* gallium nitride, nearest-neighbor Si_Ga–Cd_Ga pair, charge +1, spin 1/2, about C1 symmetry, nucleus: N with 3 Ga at 1.95 Å and 1 Cd at 2.27 Å, with the most spin: r²SCAN on HSE06 geometries (remark: in a test radical the isotropic part was over 25% off the all-electron value) isotropic part of the nitrogen-14 hyperfine tensor 26.6 MHz, dipolar hyperfine coupling T of ¹⁴N (A∥ = A_iso + 2T) 19.4 MHz
* clean TiC(100) surface, ordered monolayer of the carboxylic acid C5H10O2 (R-COOH → RCOO* + ½ H2, R = butyl): r²SCAN+rVV10 on rev-vdW-DF2 geometries (remark: not checked against measurements; a small difference, which magnifies errors) energy change per molecule added on taking the packing density from 3.57 to 4.29 per nm² (negative if energy is released) -1.1 eV, energy change per molecule added on taking the packing density from 4.29 to 5.36 per nm² (negative if energy is released) -1.1 eV
* tantalum carbide [Fm-3m], interstitial Be (Be_i) diffusion: PBEsol on r²SCAN geometries (remark: not checked against measurements) migration barrier in all three dimensions 2.36 eV, formation energy of the highest transition state for Be migration, referenced to bulk Be 5.85 eV
* gas-phase dissociative electron attachment e⁻ + W(C2Me2)(CO)5 → W(C2Me2)(CO)4⁻ + CO, C2Me2: 2-butyne: ωB97M-V//ωB97X-D3(BJ) (remark: not checked against measurements) thermodynamic threshold energy at 0 K -0.17 eV